First-principles data

| crystal | symmetry | theory | remark | Γ-point LO phonon wavenumber [cm⁻¹] |
|---|---|---|---|---|
| cubic potassium tantalate | - | r2SCAN+rVV10 | the highest of several | 810 |
| inverse spinel nickel ferrite | Imma, no. 74 | r2SCAN | the highest of several in any direction; with HSE06's ε∞ | 704 |
| Mg3Al2Si3O12 | Ia-3d, no. 230 | r2SCAN | the highest of several | 1057 |
| tetragonal bismuth oxychloride | - | r2SCAN+D4 | the highest of several in any direction | 541 |